Calculated properties

D011 nickel trialuminide
functional: DFT (r2SCAN)
volume per atom: 14.3 Å³/atom

Bi3O2Te3 [I4/mmm]
functional: hybrid DFT (HSE06)
calculated direct gap E<sub>g</sub>^dir: 0.46 eV
calculated fundamental gap including spin–orbit effects: 0.00 eV

Ga<sub>3</sub>Mn<sub>2</sub> [No. 123]
functional: DFT (r2SCAN)
density: 7.01 g/cc
atomization energy per atom: 3.18 eV per atom
DOS at the Fermi level: 0.439 per eV per atom

Na2SrI4 [Cmmm]
functional: r2SCAN+rVV10
shear modulus μ: 8 GPa
Young's modulus (Y): 21 GPa

BLa<sub>2</sub>Pt<sub>4</sub> [No. 11]
functional: DFT (PBEsol)
volume per atom: 19.6 Å³/atom

pyrite-type OsS2 [Pa-3]
functional: r2SCAN+rVV10
bulk modulus: 215 GPa

CaP<sub>2</sub>Zn<sub>2</sub> (0001) surface [No. 164]
functional: the study of adsorption in HSE06+D4 (starting from r2SCAN+rVV10's structures)
remark: at this coverage
HSE06-D4 E<sub>ad</sub> of H: 1.63 eV

YMg4Pd [Pmma]
functional: r2SCAN+rVV10
net magnetization: 0.00 Bohr magnetons per atom